A Te atom occupying a S lattice site in CdI2-type SiS₂ (site fraction 1/48) was studied in optB88-vdW (remark: doubtful: it includes the strain energy of another functional's geometry), where its substitution energy equals 1.72 eV.
Within r2SCAN+D4, P substituting for O (site 3 of 3) in Na2TeO3 (P21/c) (1 in 24) is found to have a total spin magnetic moment of the cell of 1 Bohr magnetons and a largest atomic spin magnetic moment of 0.477 Bohr magnetons.